First-principles data

Au3In2Sn4 (#44) | r2SCAN | enthalpy of formation: -0.1 eV/atom
TlVMo3S8 (#166) | r2SCAN+rVV10 | enthalpy of formation: -1.0 eV/atom
NaAgPdF6 (#149) | r2SCAN+rVV10 | enthalpy of formation: -1.8 eV/atom
Au3Hg (#166) | r2SCAN+rVV10 | enthalpy of formation: 0.1 eV/atom; vs measured: Au3Hg (phase not stated): formation enthalpy = -2.5 kJ/mol, or -0.0065 eV/atom
KAgPdF6 (#149) | r2SCAN+rVV10 | enthalpy of formation: -1.9 eV/atom
VCrB3 (#63), no spin | r2SCAN | enthalpy of formation: -0.6 eV/atom
Gd4MgZn (P4/mmm) | PBE | enthalpy of formation: -0.1 eV/atom
pyrochlore Nd2Hf2O7 | r2SCAN | enthalpy of formation: -3.8 eV/atom
K4VI6 (#229) | r2SCAN+rVV10 | enthalpy of formation: -1.4 eV/atom
K2HoIO6 (#225) | PBE | enthalpy of formation: -1.7 eV/atom
MnCoSi4 (Pmmm) | r2SCAN | enthalpy of formation: -0.3 eV/atom
PbAl2Sb2O7 (#155) | r2SCAN | enthalpy of formation: -2.1 eV/atom
LiNdSe2 (#164) | r2SCAN+rVV10 | enthalpy of formation: -1.9 eV/atom
KSeH (#11) | r2SCAN | enthalpy of formation: -0.8 eV/atom; vs measured: KSeH (R-3m): formation enthalpy = -35.9 kcal/mol (298 K)
Na3InCl6 (#163) | r2SCAN+rVV10 | enthalpy of formation: -1.9 eV/atom
Eu2RuH6 (#225) | r2SCAN | enthalpy of formation: -0.7 eV/atom
ZrNH (#64) | r2SCAN | enthalpy of formation: -1.2 eV/atom
Li2FeI4 (#111) | r2SCAN+rVV10 | enthalpy of formation: -0.9 eV/atom
FeScO3 (#194) | r2SCAN+U | enthalpy of formation: -2.8 eV/atom
LaCuSi (P63/mmc) | PBE | enthalpy of formation: -0.6 eV/atom
CsTcP (#129) | r2SCAN | enthalpy of formation: -0.5 eV/atom
Rb3AgO2 (#72) | r2SCAN+rVV10 | enthalpy of formation: -1.0 eV/atom
Ba4Rh5Zn3 (Amm2) | r2SCAN | enthalpy of formation: -0.2 eV/atom
Sc2Ni (#62) | r2SCAN | enthalpy of formation: -0.3 eV/atom
Ag2MnF6 (P42/mnm) | PBE | enthalpy of formation: -1.8 eV/atom
CaFe2Se4 (P4/nbm) | r2SCAN | enthalpy of formation: -0.9 eV/atom
MgFeGaTe4 (#6) | r2SCAN | enthalpy of formation: -0.4 eV/atom
RbSrBi (#62) | r2SCAN | enthalpy of formation: -0.9 eV/atom
YRu (#221) | r2SCAN | enthalpy of formation: -0.3 eV/atom
TlFeSe2 (#12) | r2SCAN | enthalpy of formation: -0.5 eV/atom
NiMnVO4 (#74) | r2SCAN | enthalpy of formation: -2.0 eV/atom
Lu3In (Pm-3m) | r2SCAN | enthalpy of formation: -0.3 eV/atom